When AlGa$_6$Mg (space group #123) (at p = 10 GPa) is calculated with r2SCAN, the density is 6.306 g/cm³ and the change in volume is -11.41 %. When Pd5ZnBi (space group P4/mmm) is calculated with r2SCAN, the calculated band gap is 0.00 eV. We ran r2SCANh on ScGaB$_2$N$_4$ (space group #119) and found that its volume is 10.3 Å³ per atom. We ran LDA on CH$_4$P$_2$Se (space group #18) (at p = 0.5 GPa) and found that its volume is 12.9 Å³ per atom.